Computed values

Q: What does GFN1-xTB (tight binding) give for ordered W₀.₇₅Mo₀.₂₅S₂ (Imm2) (+2.25% (010) biaxial strain)?
A: The effective mass of electrons is 0.70 m₀.

Q: What does PBE give for Ge₂HfTiO₆ (Fm3̄m)?
A: The effective mass of electrons is 0.27 m₀.

Task: estimate the PBEsol result for YScInN₃ (P3m1).
Answer: effective mass of electrons 0.47 m₀

In the lab, unstrained ZnS (hexagonal (C6v)) shows an electron mass of 0.28 m_e (single crystal).
Q: What does BLYP give for 15R-zinc sulphide (R3m) (+2.25% shear, axes [11̄00] and [0001])?
A: The effective mass of electrons is 0.16 m₀.

Q: What does rVV10 give for MgSiSe₃ (Cm) (external pressure of 1.5 GPa) (remark: doubtful)?
A: The effective mass of electrons is 0.91 m₀.

When SiC (α, P63mc) is measured, the electron mass is 0.6 m_e (averaged effective mass).
Q: What does mBJ give for 33R-silicon carbide?
A: The effective mass of electrons is 0.51 m₀.

Q: What does revPBE give for PbZnSeTe (R3m) (remark: doubtful: it relaxed to a cell whose proportions differ from the given one's by over 8%)?
A: The effective mass of electrons is 0.16 m₀.

Q: What does PBEsol give for In₅AlP₆ (Cm) (uniaxial strain ε = -1% along [001])?
A: The effective mass of electrons is 0.08 m₀.

Q: What does PBEsol give for Mg₄Zn₃O₇ (R3̄m) (uniaxial strain ε = +3% along [11̄00])?
A: The effective mass of electrons is 0.33 m₀.

Task: estimate the revPBE result for InGa₂P₂As (Imm2).
Answer: effective mass of electrons 0.04 m₀

Q: What does PBE give for GeSi₅ (P3m1) (+2% biaxial (0001) strain at constant perpendicular cell length) (remark: doubtful)?
A: The effective mass of electrons is 0.31 m₀.

Task: estimate the PBE result for lead indium tantalate (Pmm2).
Answer: effective mass of electrons 0.38 m₀

Task: estimate the LDA result for Sn₄S₂TeSe (Pm) (-1.2% (001) biaxial strain) (remark: doubtful: the k-points may have missed a band edge, or a crossing of bands).
Answer: effective mass of electrons 0.39 m₀

Q: What does optB88-vdW give for CdSnO₂ (P2₁/m)?
A: The effective mass of electrons is 0.44 m₀.

Q: What does LDA give for CuAu-ordered Ga2PAs (P-4m2)?
A: The effective mass of electrons is 0.06 m₀.

Q: What does vdW-DF give for AgBiNH (R3m)?
A: The effective mass of electrons is 0.31 m₀.

Task: estimate the PBEsol result for ScHf2TaO8 (I-4) (+3% biaxial strain in the (001) plane).
Answer: effective mass of electrons 1.73 m₀

Task: estimate the PBEsol result for ordered Sc₀.₇₅In₀.₂₅N (Cmmm) (-2.4% (001) biaxial strain).
Answer: effective mass of electrons 0.27 m₀

Task: estimate the PBEsol result for LuPb₂TaO₆ (R3).
Answer: effective mass of electrons 1.10 m₀

Q: What does PBE give for SnSi₂O₆ (C2) (-1.6% (001) biaxial strain)?
A: The effective mass of electrons is 0.58 m₀.

Q: What does PBEsol give for Mg₆ZnSe₇ (R3̄m)?
A: The effective mass of electrons is 0.31 m₀.

Task: estimate the LDA result for SnPN₃ (Amm2).
Answer: effective mass of electrons 0.51 m₀

In experiments on unstrained CdF2 (Fm-3m), the electron mass is 0.4 m_e.
Q: What does PBEsol+SOC give for fluorite CdF2 (Fm-3m) (-1.5% uniaxial strain along [110])?
A: The effective mass of electrons is 0.37 m₀.

Q: What does optB86b-vdW give for tin(II) telluride (P6₃/mmc) (remark: doubtful)?
A: The effective mass of electrons is 1.10 m₀.